[DFT (r2SCAN)] Ir6CuGa5 (#65): σ_abs/V for a small spherical nanoparticle in water at λ = 400–700 nm = 15 μm²/μm³, σ_abs/V for a small spherical nanoparticle in water at λ = 700–1350 nm = 6.9 μm²/μm³
[DFT (r2SCAN)] Y5Pd2As (#140): σ_abs/V for a small spherical nanoparticle in water at λ = 400–700 nm = 23 μm²/μm³, σ_abs/V for a small spherical nanoparticle in water at λ = 700–1350 nm = 5.6 μm²/μm³
[DFT (r2SCAN)] Mg8Rh2Bi3 (#65): σ_abs/V for a small spherical nanoparticle in water at λ = 400–700 nm = 17 μm²/μm³, σ_abs/V for a small spherical nanoparticle in water at λ = 700–1350 nm = 5.2 μm²/μm³
[DFT (r2SCAN)] HfTiN2 (R-3m): σ_abs/V for a small spherical nanoparticle in water at λ = 400–700 nm = 52 μm²/μm³, σ_abs/V for a small spherical nanoparticle in water at λ = 700–1350 nm = 1.8 μm²/μm³
[DFT (r2SCAN)] Hf3Cu2Al7 (R-3m): σ_abs/V for a small spherical nanoparticle in water at λ = 400–700 nm = 11 μm²/μm³, σ_abs/V for a small spherical nanoparticle in water at λ = 700–1350 nm = 3.6 μm²/μm³
[DFT (r2SCAN)] SrNi4Zn8 (#139): σ_abs/V for a small spherical nanoparticle in water at λ = 400–700 nm = 16 μm²/μm³, σ_abs/V for a small spherical nanoparticle in water at λ = 700–1350 nm = 5.5 μm²/μm³
[DFT (r2SCAN)] BiPd2O4 (#2): σ_abs/V for a small spherical nanoparticle in water at λ = 400–700 nm = 10 μm²/μm³, σ_abs/V for a small spherical nanoparticle in water at λ = 700–1350 nm = 2.9 μm²/μm³
[DFT (r2SCAN)] YAgSb2 (P4/nmm): σ_abs/V for a small spherical nanoparticle in water at λ = 400–700 nm = 14 μm²/μm³, σ_abs/V for a small spherical nanoparticle in water at λ = 700–1350 nm = 6.4 μm²/μm³